bixbyite In2O3 (space group #206), hydrogen-oxygen pair (H_i–O_i), total magnetization (μB): 1 for q = 0, 0 for q = -1 by DFT-HSE06 (remark: one charge is never the lowest (negative U); such values missed their lab check) → Franck–Condon shift d_FC in charge state 0, from the geometry of charge state -1 1.09 eV, dimensionless Huang–Rhys coupling constant S for the defect relaxing in charge state 0 from its charge -1 geometry 42, ħΩ (charge 0, 0/-1 configuration coordinate) 23 meV, Franck–Condon shift d_FC in charge state -1, from the geometry of charge state 0 1.33 eV, dimensionless Huang–Rhys coupling constant S for the defect relaxing in charge state -1 from its charge 0 geometry 46, ħΩ (charge -1, 0/-1 configuration coordinate) 26 meV